Computed values

[DFT (PBEsol)] AgW3O8 (space group C2/m): reflectance at 589 nm = 20.45 %, refractive index at 589 nm = 1.354, extinction coefficient at 589 nm = 1.125, refractive index at 193 nm = 1.440, extinction coefficient at 193 nm = 0.871